DFT results

AlSb2Te2BrCl4 (C2/c) was studied in r2SCAN+rVV10, where its electron effective mass along the b axis equals 0.12 mₑ and its electron effective mass along c equals 0.22 mₑ.
Mn₂CrF₆ (P4₂/mnm) was studied in r2SCAN + spin-orbit coupling, where its magnetocrystalline anisotropy energy per unit volume equals 0.52 MJ/m³ and its magnetic anisotropy energy (MAE) equals 0.13 meV per magnetic atom.
Within r2SCAN+U+rVV10 shifted to the HSE06 gap, MoOCl3 (P21/c) is found to have a RI (long-wavelength limit) of 2.08, an optical dielectric constant of 4.31, a refractive index at 589 nm of 2.18, an optical birefringence (λ → ∞) of 0.118, a birefringence at 589 nm of 0.151 and an E_onset (direct absorption, α = 1/μm) of 2.81 eV.
KHIBr (Pm) was studied in HSE06, where its calculated E_g equals 4.8 eV.
Within r²SCAN, In₇Ga₂ (P3̄1m) is found to have an ε_2 at 3 eV excluding the intraband (Drude) term of 6.4 and an ε_2 at 5 eV excluding the intraband (Drude) term of 1.1.
Na₂Sr₅Cl₁₂ (C2/m) was studied in r2SCAN + spin-orbit coupling, where its VB spin splitting equals 0.00 meV, its valence-band spin-splitting strength α_v equals 0.00 eV Å, its SOC-induced conduction-band spin splitting equals 0.00 meV and its spin-splitting coefficient α_CB equals 0.00 eV Å.
BaBSe₃ (C2/m) was studied in r2SCAN+rVV10, where its average atomic basin volume of barium from Bader analysis equals 27.1 Å^3, its average atomic basin volume of boron from Bader analysis equals 8.6 Å^3 and its average atomic basin volume of selenium from Bader analysis equals 35.1 Å^3.
Within r²SCAN, La₂In₃Ga (Pmm2) is found to have a reflectivity (450 nm) of 48 %, a reflectivity (550 nm) of 43 %, a reflectivity (633 nm) of 47 % and a reflectivity (650 nm) of 47 %.
Experimentally, B4C (icosahedral, R-3m) has a band gap of 2.0 eV. boron carbide (Cm) was studied in GW (G₀W₀@r2SCAN), where its calculated smallest direct gap equals 4.39 eV, its quasiparticle residue at the top of the valence band equals 0.81 and its Z_CBM equals 0.82.
Within r2SCAN+rVV10, Rb₂YPuTe₄ (P2/m) is found to have an abs(m_spin) on Pu (SOC) of 4.79 μ_B.
Within r²SCAN, La3Zn3Ga8 (C2/m) is found to have a reflectivity (450 nm) of 61 %, a reflectivity (550 nm) of 63 %, a reflectivity (633 nm) of 63 % and a reflectivity (650 nm) of 63 %.
Within r²SCAN, Ba₂Mg (P4/mmm) is found to have an elastic constant C11 of 22.3 GPa, an elastic constant C12 of 4.9 GPa, an elastic constant C13 of 8.9 GPa, an elastic constant C33 of 15.5 GPa, an elastic constant C44 of 10.4 GPa and an elastic constant C66 of 8.5 GPa.
Within r²SCAN, CaPt₂Ge (Cmcm) is found to have an average atomic basin volume of calcium from Bader analysis of 12.3 Å^3, an average atomic basin volume of platinum from Bader analysis of 23.1 Å^3 and an average atomic basin volume of germanium from Bader analysis of 14.2 Å^3.
C₁₀H₆O₄N₄ (Fmmm) was studied in r2SCAN+rVV10, where its effective hole mass parallel to b equals 1.3 mₑ, its m_h* along a equals 1.4 mₑ and its hole effective mass along the c axis equals 45 mₑ.
Within r²SCAN, MnAu₅Bi (P4/mmm) is found to have a Drude plasma energy ħΩ_p of 5.03 eV, a √⟨v_F²⟩ of 7.64 ×10⁵ m/s, a product of electrical resistivity ρ and carrier mean free path λ of 15.9 ×10⁻¹⁶ Ω m², a smallest intraband plasma frequency of 4.91 eV, a maximum Drude plasma frequency of 5.09 eV and an electrical resistivity times electron mean free path (ρ·λ) for transport along the best axis of 15.2 ×10⁻¹⁶ Ω m².
MgPo2 (Pa-3) was studied in r2SCAN+rVV10, where its shortest Po–Po distance equals 2.96 Å and its Mg–Po nearest-neighbor distance equals 3.03 Å.